Calculated properties

Within PBEsol, the In_Sn defect in Sr4SnO6 (#167) (1 of 4 replaced) is found to have a substitution energy of 2.49 eV. The Cl_I defect (1-fold site) in AgTl2I3 (#148) (1 of 18 replaced) was studied in HSE06, where its computed widest gap near the Fermi level equals 3.224 eV and its computed gap between filled and empty levels equals 3.224 eV. Within r²SCAN, a sheet of ScTeI is found to have a lattice constant a of 4.112 Å, a lattice constant b of 5.834 Å and a height between the outermost atoms of 6.359 Å. The (110) facet of BaGeAs2 (#122) (t_film = 13.2 Å) was studied in PBEsol, where its electron affinity equals 3.38 eV.